First-principles data

Calculations on tetragonal SnSiP2 (space group I-42d) with r²SCAN yield a density of 3.993 g/cm³, a mean distance to the nearest neighbour of 2.403 Å, a lattice constant a of 6.556 Å, a lattice constant c of 8.079 Å and a mean distance from the Sn site to its 4 nearest neighbours of 2.857 Å.

Calculations on Zr2CS MAX phase (space group P63/mmc) with revTPSS yield a density of states within about 0.2 eV of the Fermi level of 0.214 states/eV per atom.

With HSE, we obtain for tetragonal In2ZnSiN4 (space group I-42m) a calculated band gap of 2.15 eV.

With r²SCAN, we obtain for orthorhombic FeTiO3 (space group Amm2) (remark: doubtful: the run may have ended in a false, metastable or unconverged electronic or spin state) a lowest optical phonon at the zone centre (negative if imaginary) of 102.6 cm⁻¹.

Calculations on tetragonal Au3AsTe4 (space group I-42m) (biaxial ε∥ = +2.25%, (001) plane) with v2-sregTM yield a calculated band gap of 0.00 eV.

Calculations on In2BAs2Sb (space group Imm2) with PET-OMat-S+D3(BJ) (machine-learned potential) yield a volume of 24.4 Å³/atom.

With r²SCAN, we obtain for tetragonal BiTl3Te4 (space group I4/mmm) a lowest optical phonon at the zone centre (negative if imaginary) of 13.37 cm⁻¹.

Calculations on tetragonal K2RbNaOI2 (space group I4mm) with N12 yield an electron effective mass of 0.35 m_e.

Calculations on Au3Ag2Sn (space group R32) with PET-OMat-S (machine-learned potential) yield a volume of 18.8 Å³/atom.

Calculations on Sc3ZrN4 (space group Cmmm) with HSE yield a density of states within about 0.2 eV of the Fermi level of 0.120 states/eV per atom.

Calculations on Ga4AlAs5 (space group I-4) with GGA-PBEsol yield a bulk modulus of 70 GPa.

Calculations on monoclinic Au2RbK3Sb2 (space group Pm) with HISS yield a volume of 35.4 Å³/atom.

With MS-PBEl, we obtain for monoclinic LiTa2 (space group P21/m) (at p = 5 GPa) a volume of 16.6 Å³/atom.

With PBE0+SOC, we obtain for trigonal Zn2Cd4SSe5 (space group P3m1) a calculated smallest direct gap of 2.163 eV.

With HSE, we obtain for orthorhombic CaSi3Ge (space group Fmm2) a calculated band gap of 0.00 eV.

Calculations on orthorhombic RhLiF4 (space group Cmmm) (uniaxial strain ε = +2.4% along [010]) with Hartree-Fock+SOC yield a lowest optical phonon at the zone centre (negative if imaginary) of 83.47 cm⁻¹.

Calculations on MgTl2SiS4 (space group I-42m) with PET-OMat-S (machine-learned potential) (remark: without LO-TO splitting) yield a highest zone-center phonon of 490 cm-1.

Calculations on Heusler InCu2Sc (space group Fm-3m) with GGA-PBEsol yield a density of states within about 0.2 eV of the Fermi level of 0.363 states/eV per atom, a mean Fermi velocity of 6.092 10⁵ m/s, a Drude plasma energy (mean over directions) of 4.931 eV and a resistivity times mean free path, ρλ (mean over directions) of 12.96 10⁻¹⁶ Ω m².

With PBEsol+SOC, we obtain for orthorhombic Hg2Li2RbCsS4 (space group Cmm2) (remark: doubtful: it includes the strain energy of another functional's geometry) a formation energy of -0.91 eV/atom.

With PET-OMAD-S (machine-learned potential), we obtain for tetragonal Zn2Ta (space group I4/mmm) a bulk modulus of 141 GPa.

With GGA-PBEsol, we obtain for BeCd4S5 (space group I-4m2) a hole mass (harmonic mean over directions) of 0.336 m_e, a shear modulus (Hill average) of 21.43 GPa, a Young's modulus (Hill average) of 58.05 GPa, an elastic constant C11 of 97.05 GPa and an elastic constant C12 of 38.58 GPa.

With GGA-PBEsol, we obtain for BaMgPtO3 (space group C2/m) (remark: doubtful) a mean electronic relative permittivity of 6.410, a mean lattice thermal conductivity at 300 K of 3.330 W/(m K), a mean lattice thermal conductivity at 300 K with a single isotope of each element of 3.339 W/(m K) and a long-wavelength refractive index (mean over directions) of 2.532.

Calculations on monoclinic NbTaAsN (space group Pc) with GGA-PBEsol (remark: without LO-TO splitting) yield a highest zone-center phonon of 784 cm-1.

Calculations on orthorhombic VNbN2 (space group Imm2) with GGA-PBEsol yield a longest distance from Nb to its first shell of neighbours of 2.155 Å.

With r2SCAN+D3(BJ), we obtain for monoclinic Nb2PdS4Se2 (space group C2/m) (uniaxial strain ε = +1% along [010]) (remark: without LO-TO splitting) a highest zone-center phonon of 378 cm-1.

With r2SCAN50, we obtain for tetragonal PbZnAg2S4 (space group I-4) (biaxial ε∥ = -0.5%, (001) plane) a calculated band gap of 3.05 eV.

Calculations on tetragonal InHf8 (space group I4/mmm) with r2SCAN+SOC (remark: doubtful: it includes the strain energy of another functional's geometry) yield a formation energy of -0.06 eV/atom.

With SevenNet-0+D3(BJ) (machine-learned potential), we obtain for TaNb2S6H3 (space group Cm) a volume of 15.7 Å³/atom.

Calculations on monoclinic NbLaO4 (biaxial ε∥ = -2.4%, (001) plane) with PET-OMAD-S (machine-learned potential) yield an energy relative to the unstrained cell of 5.966 meV/atom and a mean in-plane stress, positive in tension of -2.927 GPa.

Calculations on trigonal In2Au2Sb (space group P-3m1) with HSE (remark: doubtful) yield a density of states within about 0.2 eV of the Fermi level of 0.360 states/eV per atom.

With SevenNet-0 (machine-learned potential), we obtain for orthorhombic Ag2LiPd3Sc6 (space group Immm) a transverse speed of sound in a polycrystal of 1.427 km/s and an elastic Debye temperature of 180.7 K.

With optB88-vdW, we obtain for tetragonal Cu2TaScCa (space group I-4m2) (remark: doubtful: it relaxed to a cell whose proportions differ from the given one's by over 8%) a calculated band gap of 0.00 eV.